amorphous InGaZnO4, O atom (bonded to 1 In, 1 Ga and 2 Zn; 2.50 Å from the defect) at an O vacancy holding one H (charge +1; as H on metal; the missing O was bonded to 3 In and 1 Zn; nearest metals Zn at 2.1 Å, In at 2.1 Å, In at 2.6 Å, In at 2.8 Å and Ga at 3.0 Å) by r²SCAN (remark: such values missed their lab check; a learned potential made the glass; the structure isn't a minimum in HSE06; the sign means little, as η is near 1) -> oxygen-17 quadrupolar coupling C_Q 2.71 MHz, electric field gradient asymmetry parameter 0.99